r2SCAN+rVV10 predicts that wurtzite Al0.75Sc0.25N with Hf on 6.25% of the cation sites and compensating vacancies on 2.08% of the cation sites (stress-free, one quasi-random Al32Sc12Hf3N48 cell) has a mean BEC of Al perpendicular to c of 2.64 e, a mean Born effective charge of aluminum parallel to the c axis of 2.76 e, a mean BEC of Sc perpendicular to c of 3.00 e, a mean Born effective charge of scandium parallel to the c axis of 3.37 e, a mean BEC of Hf perpendicular to c of 3.64 e and a mean Born effective charge of hafnium parallel to the c axis of 4.55 e.